HSE06 on r2SCAN geometries predicts that an O atom (bonded to 3 Ga; 3.12 Å from the defect) at interstitial H (charge -1; as a hydroxyl; nearest metals Ga at 2.3 Å, Ga at 2.4 Å, Ga at 2.6 Å, Ga at 2.7 Å and Zn at 3.1 Å) in amorphous oxide of Ga and Zn in the atomic ratio 5:1 (remark: such values missed their lab check; a learned potential made the glass; metals trap two of the electrons) has a C_Q (e²qQ/h) of ¹⁷O of 5.62 MHz.

LAK on r2SCAN geometries predicts that an O atom (bonded to 1 In and 2 Ga; 2.97 Å from the defect) at interstitial H (charge -1; as a hydroxyl; nearest metals Ga at 2.4 Å, Ga at 2.5 Å, Ga at 2.5 Å, Ga at 2.7 Å and Ga at 2.8 Å) in amorphous In-Ga oxide (In:Ga = 1:5) (remark: such values missed their lab check; a learned potential made the glass; metals trap two of the electrons, and in HSE06 such forms are almost never as stable as charge +1) has a C_Q (e²qQ/h) of ¹⁷O of 4.78 MHz.

r2SCAN with semicore states gives an O atom (bonded to 1 Ga and 3 Zn at 1.87 to 2.15 Å) in amorphous oxide of Ga and Zn in the atomic ratio 1:5 (undefected host, quenched structure no. 5) (remark: such values missed their lab check; a learned potential made the glass) a C_Q (e²qQ/h) of ¹⁷O of 3.03 MHz.

LAK on r2SCAN geometries gives an O atom (bonded to 2 Ga and 1 Zn at 1.82 to 2.06 Å) in amorphous oxide of Ga and Zn in the atomic ratio 2:1 (undefected host, quenched structure no. 8) (remark: such values missed their lab check; a learned potential made the glass; the sign means little, as η is near 1) a C_Q (e²qQ/h) of ¹⁷O of -5.00 MHz.

LAK on r2SCAN geometries predicts that an O atom (bonded to 2 In, 1 Ga and 1 Zn; to 2 In and 1 Ga without the defect; 3.84 Å from the defect) at an O vacancy (charge 0; the missing O was bonded to 1 In, 1 Ga and 2 Zn; nearest metals Ga at 1.7 Å, Zn at 2.0 Å, In at 2.4 Å, Zn at 2.5 Å and Ga at 3.2 Å) in amorphous multicomponent oxide with In, Ga and Zn cations in a mole ratio of 3:2:1 (remark: such values missed their lab check; a learned potential made the glass) has a C_Q (e²qQ/h) of ¹⁷O of -1.85 MHz.

LAK on r2SCAN geometries gives an O atom (bonded to 1 Ga and 3 Zn; 2.90 Å from the defect) at an O vacancy (charge +2; the missing O was bonded to 1 Ga and 3 Zn; nearest metals Zn at 2.5 Å, Zn at 2.7 Å, Zn at 2.8 Å, Zn at 2.9 Å and Ga at 3.0 Å) in amorphous oxide of Ga and Zn in the atomic ratio 1:2 (remark: such values missed their lab check; a learned potential made the glass; includes a lasting rearrangement of the glass) a C_Q (e²qQ/h) of ¹⁷O of -2.36 MHz.

LAK on r2SCAN geometries predicts that an O atom (bonded to 1 In, 1 Ga and 1 Zn at 1.81 to 2.11 Å) (the lower in coupling of 2 such) in amorphous multicomponent oxide with In, Ga and Zn cations in a mole ratio of 1:2:1 (undefected host, quenched structure no. 7) (remark: such values missed their lab check; a learned potential made the glass) has a C_Q (e²qQ/h) of ¹⁷O of -3.41 MHz.

HSE06 on r2SCAN geometries gives an O atom (bonded to 1 Ga and 2 Zn; 3.19 Å from the defect) at interstitial H (charge -1; as H on metal; nearest metals In at 2.0 Å, In at 2.0 Å, Ga at 2.6 Å, Zn at 3.2 Å and In at 3.3 Å) in amorphous In-Ga-Zn oxide (In:Ga:Zn = 2:3:1) (remark: such values missed their lab check; a learned potential made the glass; usually not the lowest form at this charge) a C_Q (e²qQ/h) of ¹⁷O of 5.75 MHz.

DFT-r2SCAN predicts that an O atom (bonded to 3 Ga; 3.75 Å from the defect) at interstitial H (charge -1; as H on metal; nearest metals Ga at 1.8 Å, In at 2.0 Å, In at 2.1 Å, Ga at 3.0 Å and Ga at 3.6 Å) in amorphous oxide of In and Ga in the atomic ratio 1:2 (remark: such values missed their lab check; a learned potential made the glass; usually not the lowest form at this charge) has a C_Q (e²qQ/h) of ¹⁷O of 5.06 MHz and a quadrupolar asymmetry parameter ηQ of 0.75.

HSE06 on r2SCAN geometries predicts that an O atom (bonded to 4 Zn; 3.50 Å from the defect) at an O vacancy (charge +2; the missing O was bonded to 1 Ga and 2 Zn; nearest metals Zn at 1.8 Å, Ga at 2.4 Å, Zn at 2.5 Å, Zn at 2.7 Å and Ga at 2.8 Å) in amorphous multicomponent oxide with In, Ga and Zn cations in a mole ratio of 1:3:6 (remark: such values missed their lab check; a learned potential made the glass; includes a lasting rearrangement of the glass) has a C_Q (e²qQ/h) of ¹⁷O of -2.85 MHz.

LAK on r2SCAN geometries gives an O atom (bonded to 4 In; 3.64 Å from the defect) at an O vacancy with one H 3.4 Å away (charge -1; as H on metal; the missing O was bonded to 3 In and 1 Zn; the metals nearest to the vacant site are In at 1.7 Å, In at 2.0 Å, In at 2.4 Å, In at 2.5 Å and Zn at 3.7 Å) in amorphous oxide of In and Zn in the atomic ratio 5:1 (remark: such values missed their lab check; a learned potential made the glass; the structure isn't a minimum in HSE06; it may ionize in a larger cell; metals trap two of the electrons, and in HSE06 such forms are almost never as stable as charge +1) a C_Q (e²qQ/h) of ¹⁷O of -1.78 MHz.

DFT-r2SCAN predicts that an O atom (bonded to 2 In and 2 Zn; 3.03 Å from the defect) at an O vacancy (charge 0; the missing O was bonded to 4 Zn; nearest metals Zn at 1.5 Å, Zn at 1.6 Å, Zn at 1.7 Å, Zn at 2.9 Å and Zn at 3.2 Å) in amorphous multicomponent oxide with In, Ga and Zn cations in a mole ratio of 5:1:6 (remark: such values missed their lab check; a learned potential made the glass) has a C_Q (e²qQ/h) of ¹⁷O of 3.84 MHz and a quadrupolar asymmetry parameter ηQ of 0.69.

LAK on r2SCAN geometries gives an O atom (bonded to 1 Ga and 2 Zn; 2.98 Å from the defect) at an O vacancy (charge 0; the missing O was bonded to 2 Ga and 1 Zn; nearest metals Ga at 1.3 Å, Ga at 1.5 Å, Zn at 3.1 Å, Ga at 3.9 Å and In at 3.9 Å) in low-density amorphous InGaZnO₄ (5.24 g/cm³) (remark: such values missed their lab check; a learned potential made the glass) a C_Q (e²qQ/h) of ¹⁷O of 4.33 MHz.

r2SCAN with semicore states predicts that an O atom (bonded to 3 In at 2.08 to 2.13 Å) in amorphous oxide of In and Ga in the atomic ratio 2:1 (undefected host, quenched structure no. 4) (remark: such values missed their lab check; a learned potential made the glass) has a C_Q (e²qQ/h) of ¹⁷O of 3.41 MHz.

DFT-r2SCAN gives an O atom (bonded to 1 Ga and 3 Zn; 3.98 Å from the defect) at an O vacancy holding two H (charge 0; as two H on metals; the missing O was bonded to 2 Ga and 1 Zn; nearest metals Ga at 1.7 Å, Ga at 2.9 Å, Ga at 3.1 Å, Zn at 3.6 Å and Ga at 3.7 Å) in amorphous oxide of Ga and Zn in the atomic ratio 1:1 (remark: such values missed their lab check; a learned potential made the glass; includes a lasting rearrangement of the glass) a C_Q (e²qQ/h) of ¹⁷O of 2.97 MHz and a quadrupolar asymmetry parameter ηQ of 0.72.

r2SCAN with semicore states gives an O atom (bonded to 3 In and 1 Zn at 2.02 to 2.39 Å) in amorphous multicomponent oxide with In, Ga and Zn cations in a mole ratio of 2:1:3 (undefected host, quenched structure no. 5) (remark: such values missed their lab check; a learned potential made the glass) a C_Q (e²qQ/h) of ¹⁷O of 2.92 MHz.